First-principles data

Formula & Space group & Theory & First-neighbor distance r(Ir–Te) [angstrom] & First-neighbor distance r(Pt–Te) [angstrom] \\
\hline
Pt2IrTe6 & C2/m, #12 & r2SCAN+rVV10 & 2.64 & 2.68 \\